When Al4SeS3Cl4 (P3m1) is calculated with HSE06+D3, the cell volume per atom is 24.6 Å³ per atom.
We ran DFT (r2SCAN) on ordered Ge0.25Sn0.625Si0.125 (No. 35) (biaxial ε∥ = +3%, (001) plane) and found that its cell volume per atom is 32.6 Å³ per atom.
When BaCaZnTe3 (Cmcm) is calculated with vdW-DF-cx, the directionally averaged hole effective mass (harmonic mean) is 0.339 m0.
We ran DFT (LDA) on NbCoCuAl intermetallic (No. 216) and found that its Hill-averaged shear modulus GH is 58.23 GPa, its Hill-averaged Young's modulus is 159.8 GPa, its elastic constant C11 is 247.5 GPa, its elastic constant C12 is 188.8 GPa, its elastic constant C44 is 91.79 GPa and its Voigt-Reuss-Hill Poisson ratio ν_VRH is 0.372.
When sodium yttrium gallium sulfide (Na2YGaS4) (No. 82) is calculated with HISS, the calculated lowest direct band-gap energy E_dir is 4.670 eV.
We ran hybrid DFT (HSE06) on InAlGa2P2Bi2 (No. 38) and found that its incompressibility is 57 GPa.
When bismuth telluride (Bi2Te5) (No. 12) is calculated with rev-vdW-DF2, the calculated VBM–CBM gap is 0.37 eV.
We ran DFT (r2SCAN) on potassium thallium niobium selenide (KTl2NbSe4) (No. 121) and found that its lowest ω_opt(Γ) (< 0 if imaginary) is 29.19 1/cm, its orientationally averaged electronic relative permittivity εr,∞ is 6.196, its long-wavelength refractive index n∞ averaged over polarisation directions is 2.489 and its ne − no is -0.352.
When Zn2LaAs2 (P-3m1) is calculated with SevenNet-l3i5 (machine-learned potential) (remark: without LO-TO splitting), the highest optical phonon frequency at Γ is 177 1/cm.
We ran vdW-DF-C09 on RbOsF6 (R-3m) and found that its highest spin magnetic moment among all atomic sites is 2.014 μB.
We ran DFT (r2SCAN) on Na2CdSnCl6 (R3) and found that its cell volume per atom is 26.2 Å³ per atom.
When TaPt intermetallic (No. 123) is calculated with SevenNet-l3i5 (machine-learned potential), the formation energy per atom is -0.58 eV atom⁻¹.
We ran DFT (PBEsol) on Ti2CoAl3 intermetallic (No. 166) (at a pressure of 4 GPa) and found that its lowest ω_opt(Γ) (< 0 if imaginary) is 110.1 1/cm.
We ran DFT (r2SCAN) on Ga3AlN4 (P-43m) (+0.8% uniaxial strain along [001]) and found that its strain energy per atom is 0.386 meV per atom and its uniaxial stress σ (positive in tension) is 1.458 GPa.
We ran hybrid DFT (HSE06) on Ca2NiPt3 intermetallic (No. 166) and found that its incompressibility is 130 GPa.
We ran MACE-MPA-0 (machine-learned potential) on NbPt3 intermetallic (No. 221) and found that its lowest ω_opt(Γ) (< 0 if imaginary) is 87.19 1/cm.